DFT results

Sc–O bond cleavage in Sc(OH)F(H2O)-OSc(OH)2(H2O) (a cluster model of Sc2O3) by HF2⁻ in aqueous solution (3 further explicit waters, etchant at 1 mol/L, a path on which the metal first binds the new group) was studied in ωB97M-V/SMD//B3LYP-D4 (remark: this method missed its lab check; includes the metal's uptake of water; the metal may hold too few waters; forms with a further bridge, which can be much lower, were left out), where its Gibbs free energy of the reactant complex relative to the separated reactants at 25 °C equals -53.0 kJ/mol, its G_rel of the 1st TS (forming Sc–F bond, 25 °C, zero at separated reactants) equals -47.1 kJ/mol, its Gibbs free energy of the first intermediate (bond intact, new non-water ligand on the metal) relative to the separated reactants at 25 °C equals -118.2 kJ/mol, its ΔG‡(TS2) with respect to the separated reactants for Sc–F bond formation at 25 °C equals -81.8 kJ/mol, its ΔG of the second intermediate vs. separated reactants (bond intact, new ligand other than H2O on the metal, 25 °C) equals -144.2 kJ/mol and its ΔG(TS3, Sc–O cleavage) vs. separated reactants at 25 °C equals -88.4 kJ/mol.